crystal  symmetry  functional  lowest optical phonon frequency at Γ (imaginary shown as negative) [1/cm]  isotropic average of the lattice thermal conductivity tensor at room temperature [W/m-K]  average lattice thermal conductivity of the isotopically pure crystal at room temperature [W/m-K]
GaAl2As2Sb  Cm  PET-OMat-S (machine-learned potential)  69.52  24.54  24.90